Relaxed structures from a DFT study of an ordered monolayer of the phosphonic acid C4H11O3P (R-PO(OH)2 → RPO3H* + ½ H2, R = butyl) on bare θ-TaN(0001), ending in Ta

They can include metastable forms, forms that only their symmetry keeps from distorting, and reference structures, such as a clean host or a free molecule. Many lattices were held, and may come from another functional. Learned potentials proposed many of the starting structures, and made any amorphous part.

A slab (4 C, 10 H, 9 N, 3 O, 1 P and 12 Ta atoms), relaxed in rev-vdW-DF2 with the first 9 atoms held:
39
Lattice="2.5375 4.395 0 -5.0749 0 0 0 0 36" pbc="T T F"
Ta 0 0 1
Ta -2.538 1.465 1
Ta 0 2.93 1
N -1.692 0 2.44
N 0.846 1.465 2.44
N -1.692 2.93 2.44
Ta 0 0 3.88
Ta -2.538 1.465 3.88
Ta 0 2.93 3.88
N -1.691 0.001 5.328
N -4.229 1.464 5.328
N -1.693 2.93 5.328
Ta 0 0 6.785
Ta -2.538 1.466 6.783
Ta 0 2.93 6.776
N -1.693 0.003 8.207
N -4.228 1.461 8.209
N -1.694 2.931 8.209
Ta 0.002 0.003 9.734
Ta -2.531 1.454 9.718
Ta -0.001 2.93 9.653
O -4.91 0.09 11.88
O -2.536 1.243 11.896
O -0.22 3.053 12.024
H -0.875 2.299 12.117
P -3.459 0.114 12.367
C -3.504 0.178 14.171
H -2.78 3.404 14.337
H -3.932 1.168 14.415
H -2.461 0.18 14.535
H -1.304 2.481 14.642
C -1.789 3.459 14.826
C -1.958 3.672 16.333
H 0.097 0.257 16.506
H 1.29 2.505 16.57
H -0.961 3.739 16.807
H -2.294 1.587 16.877
C -2.773 2.571 17.006
H -2.884 2.751 18.086

A slab (4 C, 10 H, 9 N, 3 O, 1 P and 12 Ta atoms), relaxed in rev-vdW-DF2 with the first 9 atoms held:
39
Lattice="2.5375 4.395 0 -5.0749 0 0 0 0 36" pbc="T T F"
Ta 0 0 1
Ta -2.538 1.465 1
Ta 0 2.93 1
N -1.692 0 2.44
N 0.846 1.465 2.44
N -1.692 2.93 2.44
Ta 0 0 3.88
Ta -2.538 1.465 3.88
Ta 0 2.93 3.88
N -1.693 0 5.328
N 0.847 1.466 5.328
N -1.691 2.928 5.328
Ta 0 0 6.776
Ta -2.538 1.465 6.786
Ta 0 2.93 6.784
N 0.848 1.469 8.209
N -1.691 2.928 8.209
N 0.844 4.392 8.207
Ta -2.542 1.466 9.733
Ta 0.005 2.942 9.718
Ta -2.537 4.394 9.654
O -2.707 1.571 11.879
O 0.195 3.052 11.909
O -2.53 4.151 11.986
H -1.549 3.98 12.107
P -3.439 2.82 12.373
H -1.444 1.89 14.23
C -3.406 2.826 14.188
H 0.648 2.605 14.544
H 1.889 3.864 14.492
H -2.764 0.821 14.688
C -2.39 1.855 14.803
C -2.118 2.161 16.278
H -0.216 1.098 16.402
H -1.689 3.177 16.359
H -3.074 2.192 16.833
H -1.617 0.14 16.931
C -1.18 1.152 16.936
H -0.966 1.419 17.983

A slab (4 C, 10 H, 9 N, 3 O, 1 P and 12 Ta atoms), relaxed in rev-vdW-DF2 with the first 9 atoms held:
39
Lattice="2.5375 4.395 0 -5.0749 0 0 0 0 36" pbc="T T F"
Ta 0 0 1
Ta -2.538 1.465 1
Ta 0 2.93 1
N -1.692 0 2.44
N 0.846 1.465 2.44
N -1.692 2.93 2.44
Ta 0 0 3.88
Ta -2.538 1.465 3.88
Ta 0 2.93 3.88
N 0.844 1.465 5.328
N -1.691 2.931 5.328
N 0.847 4.394 5.328
Ta -0.001 0.001 6.785
Ta -2.538 1.464 6.776
Ta 0.001 2.93 6.783
N 0.843 1.465 8.207
N -1.691 2.933 8.209
N 0.847 4.392 8.206
Ta -2.533 1.469 9.654
Ta -0.012 2.92 9.718
Ta -2.529 4.389 9.733
O -0.19 2.802 11.89
O -2.378 4.295 11.884
O -2.55 1.708 12.001
H -3.53 1.887 12.116
P -1.634 3.042 12.353
C -1.592 3.064 14.177
H -4.163 0.83 14.367
H -2.155 2.189 14.547
H -0.538 2.897 14.458
H -0.658 0.067 14.605
C -2.117 4.348 14.826
C -1.878 4.359 16.338
H -0.793 4.263 16.53
H 0.594 2.127 16.609
H -2.344 3.462 16.789
H -0.965 1.317 16.88
C 0.124 1.218 17.023
H 0.32 1.204 18.106

A slab (8 C, 20 H, 21 N, 6 O, 2 P and 28 Ta atoms), relaxed in rev-vdW-DF2 with the first 21 atoms held:
85
Lattice="-10.1499 2.93 0 -2.5375 -4.395 0 0 0 36" pbc="T T F"
Ta -5.075 -2.93 1
Ta -7.612 -1.465 1
Ta -2.538 -1.465 1
Ta -10.15 0 1
Ta -5.075 0 1
Ta 0 0 1
Ta -7.612 1.465 1
N -6.767 -2.93 2.44
N -1.692 -2.93 2.44
N -9.304 -1.465 2.44
N -4.229 -1.465 2.44
N -6.767 0 2.44
N -1.692 0 2.44
N -9.304 1.465 2.44
Ta -5.075 -2.93 3.88
Ta -7.612 -1.465 3.88
Ta -2.538 -1.465 3.88
Ta -10.15 0 3.88
Ta -5.075 0 3.88
Ta 0 0 3.88
Ta -7.612 1.465 3.88
N -6.771 -2.931 5.327
N -1.691 -2.931 5.328
N -9.305 -1.466 5.328
N -4.229 -1.462 5.327
N -6.767 0 5.33
N -1.689 -0.001 5.326
N -9.304 1.465 5.329
Ta -5.075 -2.928 6.773
Ta -7.616 -1.466 6.781
Ta -2.536 -1.466 6.777
Ta -10.15 0.001 6.783
Ta -5.078 0.001 6.787
Ta -7.614 1.464 6.787
Ta -10.148 2.926 6.783
N -6.776 -2.934 8.2
N -1.692 -2.933 8.212
N -9.306 -1.469 8.208
N -4.221 -1.455 8.199
N -6.768 -0.004 8.223
N -1.69 -0.004 8.198
N -9.307 1.466 8.213
Ta -5.078 -2.937 9.615
Ta -2.562 -4.354 9.724
Ta -7.603 -1.482 9.681
Ta -2.546 -1.459 9.682
Ta -10.156 0 9.702
Ta -7.616 1.465 9.717
Ta -5.066 -0.029 9.76
O -2.467 -4.206 11.916
O -10.214 -0.122 11.875
O -5.373 -0.125 11.886
O -7.522 1.392 11.875
O -7.732 -1.179 11.985
O -2.221 -1.636 12.059
H -8.716 -0.961 12.095
H -1.568 -0.876 12.102
P -11.674 -0.161 12.375
P -6.799 0.131 12.361
C -11.604 -0.239 14.175
C -6.761 0.096 14.163
H -9.838 1.007 14.329
H -4.935 1.248 14.295
H -11.147 -1.218 14.41
H -6.341 -0.89 14.428
H -2.494 -3.201 14.545
H -7.801 0.117 14.538
H -8.938 -2.203 14.591
H -1.198 -1.073 14.668
C -10.818 0.9 14.831
C -5.922 1.215 14.791
C -10.615 0.674 16.331
C -5.741 1.021 16.299
H -6.425 -2.247 16.521
H -10.099 -0.293 16.482
H -5.265 0.04 16.48
H -8.834 1.917 16.522
H -1.449 -2.359 16.824
H -7.893 -1.281 16.785
H -6.732 0.97 16.786
C -7.442 -2.273 16.947
H -0.197 -0.174 16.923
C -9.819 1.792 17
H -7.346 -2.422 18.033
H -9.65 1.587 18.068

A slab (8 C, 20 H, 21 N, 6 O, 2 P and 28 Ta atoms), relaxed in rev-vdW-DF2 with the first 21 atoms held:
85
Lattice="-5.0749 5.86 0 -7.6124 -1.465 0 0 0 36" pbc="T T F"
Ta -5.075 0 1
Ta 0 0 1
Ta -7.612 1.465 1
Ta -2.538 1.465 1
Ta -10.15 2.93 1
Ta -5.075 2.93 1
Ta -7.612 4.395 1
N -6.767 0 2.44
N -1.692 0 2.44
N -9.304 1.465 2.44
N -4.229 1.465 2.44
N -6.767 2.93 2.44
N -9.304 4.395 2.44
N -4.229 4.395 2.44
Ta -5.075 0 3.88
Ta 0 0 3.88
Ta -7.612 1.465 3.88
Ta -2.538 1.465 3.88
Ta -10.15 2.93 3.88
Ta -5.075 2.93 3.88
Ta -7.612 4.395 3.88
N -6.765 0.005 5.327
N -1.696 -0.002 5.324
N -9.301 1.465 5.328
N -4.231 1.465 5.33
N -6.766 2.93 5.333
N -9.304 4.396 5.33
N -4.228 4.39 5.325
Ta -5.074 0.002 6.788
Ta 0 -0.001 6.766
Ta -7.609 1.469 6.792
Ta -2.541 1.466 6.777
Ta -10.146 2.928 6.779
Ta -5.076 2.928 6.791
Ta -7.614 4.392 6.788
N -6.766 0.007 8.201
N -1.701 0 8.192
N -9.297 1.461 8.209
N -4.232 1.465 8.219
N -6.766 2.936 8.232
N -9.306 4.397 8.218
N -4.219 4.387 8.193
Ta -12.68 4.396 9.597
Ta -5.11 -0.031 9.726
Ta -2.515 1.457 9.665
Ta -5.042 2.949 9.746
Ta -10.162 2.951 9.682
Ta -7.591 4.421 9.728
Ta -7.654 1.434 9.754
O -4.933 2.704 11.83
O -5.029 0.087 11.946
O -7.764 1.664 11.861
O -7.611 4.281 11.928
O -2.783 1.343 12.041
H -2.425 0.404 12.058
O -9.889 3.092 12.051
H -10.2 4.048 12.076
P -4.389 1.402 12.404
P -8.283 2.987 12.404
H -5.313 3.595 14.149
C -4.47 1.6 14.204
C -8.218 2.84 14.203
H -3.567 3.576 14.201
H -7.198 2.5 14.444
H -5.393 1.097 14.546
H -8.897 2.006 14.46
C -4.459 3.079 14.621
H -3.625 1.058 14.656
H -9.559 4.478 14.682
H -7.838 4.896 14.714
C -8.562 4.105 14.985
C -4.503 3.274 16.137
H -11.507 3.904 16.08
H -5.651 5.126 16.132
C -8.536 3.885 16.5
C -4.69 4.744 16.516
H -5.325 2.671 16.566
H -3.575 2.879 16.591
H -9.269 3.102 16.765
H -7.547 3.485 16.788
H -4.744 -0.293 17.043
H -3.005 0.08 17.075
C -3.751 -0.702 17.293
H -4.678 4.892 17.607
H -8.805 4.972 18.377

A slab (8 C, 20 H, 21 N, 6 O, 2 P and 28 Ta atoms), relaxed in rev-vdW-DF2 with the first 21 atoms held:
85
Lattice="-10.1499 2.93 0 -2.5375 -4.395 0 0 0 36" pbc="T T F"
Ta -5.075 -2.93 1
Ta -7.612 -1.465 1
Ta -2.538 -1.465 1
Ta -10.15 0 1
Ta -5.075 0 1
Ta 0 0 1
Ta -7.612 1.465 1
N -6.767 -2.93 2.44
N -1.692 -2.93 2.44
N -9.304 -1.465 2.44
N -4.229 -1.465 2.44
N -6.767 0 2.44
N -1.692 0 2.44
N -9.304 1.465 2.44
Ta -5.075 -2.93 3.88
Ta -7.612 -1.465 3.88
Ta -2.538 -1.465 3.88
Ta -10.15 0 3.88
Ta -5.075 0 3.88
Ta 0 0 3.88
Ta -7.612 1.465 3.88
N -6.769 -2.926 5.323
N -9.307 -1.466 5.332
N -4.226 -1.464 5.322
N -11.84 -0.003 5.33
N -6.771 0.002 5.328
N -1.689 -0.004 5.325
N -9.304 1.463 5.332
Ta -5.07 -2.928 6.768
Ta -7.62 -1.461 6.783
Ta -2.532 -1.47 6.778
Ta -10.15 -0.004 6.794
Ta -5.077 0.006 6.77
Ta -7.618 1.465 6.799
Ta -10.147 2.921 6.788
N -6.765 -2.915 8.181
N -9.307 -1.472 8.225
N -4.217 -1.454 8.181
N -11.845 -0.01 8.218
N -6.773 -0.001 8.213
N -1.691 -0.009 8.202
N -9.312 1.458 8.228
Ta -5.092 -2.922 9.613
Ta -5.049 -0.006 9.624
Ta -2.583 -4.378 9.727
Ta -7.563 -1.475 9.716
Ta -2.569 -1.445 9.697
Ta -10.183 -0.023 9.726
Ta -7.579 1.435 9.776
O -10.323 -0.151 11.824
O -7.573 1.366 11.844
O -2.549 -4.19 11.876
O -7.8 -1.207 11.934
O -2.263 -1.659 12.07
H -5.008 0.341 12.102
H -8.725 -1.467 12.194
H -1.616 -0.908 12.208
P -11.738 -0.193 12.425
P -7.326 0.154 12.801
C -5.545 -0.046 13.003
H -5.31 -1.121 13.076
H -5.599 -3.363 13.432
O -8.063 0.167 14.088
H -7.872 -2.614 14.196
C -11.65 -0.359 14.202
C -5.038 0.717 14.239
C -3.518 0.607 14.349
H -11.098 -1.307 14.358
H -3.251 -0.465 14.351
H -10.017 1.041 14.423
H -2.529 -3.46 14.563
H -1.458 -1.239 14.918
C -10.96 0.797 14.937
H -5.517 0.304 15.143
H -4.391 -3.164 15.627
C -5.492 -3.107 15.594
H -5.775 -2.041 15.628
H -10.006 -0.481 16.38
C -10.64 0.424 16.386
H -3.34 0.816 16.513
H -8.955 1.772 16.642
H -11.571 0.155 16.917
H -0.37 -0.462 17.145
C -9.917 1.544 17.128
H -9.709 1.265 18.172

A slab (8 C, 20 H, 21 N, 6 O, 2 P and 28 Ta atoms), relaxed in rev-vdW-DF2 with the first 21 atoms held:
85
Lattice="-10.1499 2.93 0 -2.5375 -4.395 0 0 0 36" pbc="T T F"
Ta -5.075 -2.93 1
Ta -7.612 -1.465 1
Ta -2.538 -1.465 1
Ta -10.15 0 1
Ta -5.075 0 1
Ta 0 0 1
Ta -7.612 1.465 1
N -6.767 -2.93 2.44
N -1.692 -2.93 2.44
N -9.304 -1.465 2.44
N -4.229 -1.465 2.44
N -6.767 0 2.44
N -1.692 0 2.44
N -9.304 1.465 2.44
Ta -5.075 -2.93 3.88
Ta -7.612 -1.465 3.88
Ta -2.538 -1.465 3.88
Ta -10.15 0 3.88
Ta -5.075 0 3.88
Ta 0 0 3.88
Ta -7.612 1.465 3.88
N -6.77 -2.926 5.324
N -9.306 -1.467 5.333
N -4.227 -1.463 5.322
N -11.839 -0.003 5.329
N -6.772 0.001 5.33
N -1.688 -0.003 5.325
N -9.303 1.463 5.332
Ta -5.072 -2.927 6.765
Ta -7.621 -1.463 6.79
Ta -2.532 -1.469 6.775
Ta -10.148 -0.004 6.793
Ta -5.08 0.006 6.77
Ta -7.617 1.465 6.799
Ta -10.146 2.922 6.786
N -6.767 -2.919 8.187
N -9.306 -1.473 8.23
N -4.218 -1.454 8.178
N -11.844 -0.008 8.217
N -6.776 -0.004 8.219
N -1.688 -0.008 8.198
N -9.31 1.46 8.226
Ta -5.087 -2.932 9.602
Ta -5.049 -0.009 9.626
Ta -2.576 -4.37 9.723
Ta -2.567 -1.447 9.684
Ta -10.185 -0.009 9.728
Ta -7.559 -1.478 9.761
Ta -7.596 1.433 9.769
O -10.302 -0.107 11.817
O -7.674 1.317 11.849
O -2.537 -4.186 11.899
O -7.688 -1.315 11.863
H -4.906 0.564 11.936
O -2.275 -1.633 12.086
H -1.608 -0.886 12.143
P -11.723 -0.165 12.381
P -7.193 -0.005 12.483
H -5.039 -1.009 12.778
C -5.412 0.028 12.786
H -5.644 -2.958 13.291
O -7.857 -0.074 13.971
H -7.983 -2.618 14.082
H -3.04 -0.121 14.113
C -5.001 0.766 14.07
C -11.589 -0.312 14.169
C -3.481 0.89 14.177
H -11.004 -1.239 14.314
H -9.997 1.143 14.291
H -7.551 0.661 14.538
H -2.447 -3.425 14.578
H -1.416 -1.188 14.865
C -10.896 0.863 14.865
H -5.375 0.216 14.955
C -5.582 -2.819 15.47
H -4.497 -2.622 15.49
H -6.099 -1.853 15.592
H -5.827 -3.438 16.35
H -9.836 -0.36 16.29
C -10.508 0.519 16.305
H -8.892 1.972 16.532
H -11.409 0.21 16.864
C -9.826 1.674 17.035
H -0.329 -0.368 17.068
H -9.575 1.405 18.072

A slab (8 C, 20 H, 21 N, 6 O, 2 P and 28 Ta atoms), relaxed in rev-vdW-DF2 with the first 21 atoms held:
85
Lattice="-10.1499 2.93 0 -2.5375 -4.395 0 0 0 36" pbc="T T F"
Ta -5.075 -2.93 1
Ta -7.612 -1.465 1
Ta -2.538 -1.465 1
Ta -10.15 0 1
Ta -5.075 0 1
Ta 0 0 1
Ta -7.612 1.465 1
N -6.767 -2.93 2.44
N -1.692 -2.93 2.44
N -9.304 -1.465 2.44
N -4.229 -1.465 2.44
N -6.767 0 2.44
N -1.692 0 2.44
N -9.304 1.465 2.44
Ta -5.075 -2.93 3.88
Ta -7.612 -1.465 3.88
Ta -2.538 -1.465 3.88
Ta -10.15 0 3.88
Ta -5.075 0 3.88
Ta 0 0 3.88
Ta -7.612 1.465 3.88
N -6.769 -2.931 5.328
N -1.689 -2.927 5.325
N -9.305 -1.466 5.33
N -4.229 -1.465 5.328
N -6.767 0 5.33
N -1.695 -0.001 5.324
N -9.301 1.462 5.327
Ta -5.077 -2.931 6.779
Ta -12.685 -1.465 6.767
Ta -7.615 -1.465 6.784
Ta -2.538 -1.463 6.783
Ta -10.146 -0.001 6.785
Ta -5.079 -0.002 6.787
Ta -7.609 1.463 6.79
N -6.777 -2.937 8.206
N -9.312 -1.461 8.219
N -4.23 -1.46 8.218
N -11.83 0.005 8.201
N -6.773 -0.003 8.223
N -1.696 -0.001 8.201
N -9.302 1.461 8.203
Ta -12.656 -1.457 9.592
Ta -5.08 -2.945 9.676
Ta -7.621 -1.479 9.702
Ta -2.528 -1.486 9.722
Ta -5.081 -0.013 9.736
Ta -10.162 0.019 9.762
Ta -7.635 1.486 9.76
O -5.382 -2.575 11.777
O -7.656 -1.306 11.772
P -3.181 -0.061 11.844
O -9.878 -0.042 11.839
O -4.777 0.061 11.825
O -7.676 1.261 11.802
O -2.966 -1.798 11.88
H -3.892 -2.194 12.016
H -6.145 -1.977 12.026
P -8.398 -0.026 12.298
H -3.083 -3.964 12.833
C -2.567 0.044 13.58
H -0.735 -1.109 13.655
C -1.04 -0.051 13.698
H -5.467 -3.396 13.996
H -3.056 -0.777 14.13
H -11.295 -0.366 14.069
C -8.271 -0.09 14.088
H -6.338 0.897 14.091
H -6.24 -0.854 14.19
H -8.735 -1.038 14.414
H -8.882 0.73 14.497
C -6.813 0.016 14.56
C -3.063 -3.768 14.972
H -3.482 -2.744 15.007
C -11.688 -0.754 15.024
H -11.231 -1.743 15.188
H -11.345 -0.096 15.84
H -0.921 0.108 15.865
C -6.688 0.102 16.081
H -4.725 1.053 16.077
H -4.672 -0.717 16.235
H -7.245 0.986 16.445
H -7.175 -0.777 16.543
C -5.231 0.185 16.535
H -5.148 0.283 17.628

A slab (4 C, 10 H, 12 N, 3 O, 1 P and 16 Ta atoms), relaxed in rev-vdW-DF2 with the first 12 atoms held:
46
Lattice="-5.0749 2.93 0 -2.5375 -4.395 0 0 0 36" pbc="T T F"
Ta -2.538 -1.465 1
Ta -5.075 0 1
Ta 0 0 1
Ta -2.538 1.465 1
N -1.692 -2.93 2.44
N -4.229 -1.465 2.44
N -1.692 0 2.44
N -4.229 1.465 2.44
Ta -2.538 -1.465 3.88
Ta -5.075 0 3.88
Ta 0 0 3.88
Ta -2.538 1.465 3.88
N -1.691 -2.926 5.327
N -4.229 -1.467 5.332
N -1.696 -0.001 5.329
N -4.227 1.463 5.327
Ta -2.541 -1.463 6.791
Ta -5.071 -0.002 6.779
Ta -0.003 0 6.772
Ta -2.537 1.463 6.789
N -4.232 -1.47 8.227
N -6.758 0.005 8.196
N -1.706 -0.002 8.21
N -4.223 1.46 8.195
Ta -7.601 -1.465 9.601
Ta -5.098 0.006 9.682
Ta -2.576 1.48 9.744
Ta -2.504 -1.49 9.761
O -2.563 -1.305 11.875
O -2.722 1.317 11.923
H -5.175 -1.062 12.1
O -4.829 -0.123 12.065
P -3.225 -0.041 12.423
H -0.486 0.251 12.99
C -0.508 -0.081 14.046
H -5.631 1.747 14.01
H -5.951 -1.471 14.234
C -3.092 -0.088 14.222
H -3.209 -1.148 14.503
H -1.698 -2.918 14.748
H -4.306 -2.834 14.654
C -6.845 -1.087 14.745
H -3.941 0.463 14.657
C -1.756 0.464 14.744
H -6.809 -1.431 15.794
H -1.697 0.246 15.827

A slab (4 C, 10 H, 12 N, 3 O, 1 P and 16 Ta atoms), relaxed in rev-vdW-DF2 with the first 12 atoms held:
46
Lattice="-5.0749 2.93 0 -2.5375 -4.395 0 0 0 36" pbc="T T F"
Ta -2.538 -1.465 1
Ta -5.075 0 1
Ta 0 0 1
Ta -2.538 1.465 1
N -1.692 -2.93 2.44
N -4.229 -1.465 2.44
N -1.692 0 2.44
N -4.229 1.465 2.44
Ta -2.538 -1.465 3.88
Ta -5.075 0 3.88
Ta 0 0 3.88
Ta -2.538 1.465 3.88
N -1.693 -2.932 5.334
N -4.226 -1.461 5.326
N -1.688 -0.004 5.33
N -4.234 1.466 5.33
Ta -2.532 -1.467 6.785
Ta -5.079 0.003 6.784
Ta 0 0 6.793
Ta -2.538 1.464 6.766
N -1.697 -2.932 8.234
N -4.229 -1.45 8.183
N -1.683 -0.011 8.205
N -4.243 1.466 8.22
Ta -5.048 -2.916 9.57
Ta -2.612 -1.46 9.748
Ta -5.078 -0.037 9.736
Ta -0.02 0.006 9.783
H -3.987 1.429 10.671
O -2.484 -1.5 11.808
O -0.33 -0.193 11.815
O -5.388 0.126 11.791
P -1.01 -1.512 12.31
H -3.353 1.795 12.857
H -3.4 0.299 13.787
C -3.358 1.397 13.888
H -3.73 -2.835 13.955
C -5.953 1.369 14.104
H -6.085 0.31 14.378
H -1.719 -0.999 14.539
C -4.6 -2.568 14.573
H -7.164 -1.389 14.569
C -4.604 1.906 14.623
H -4.574 -1.474 14.714
H -4.487 -3.035 15.568
H -4.53 1.65 15.697
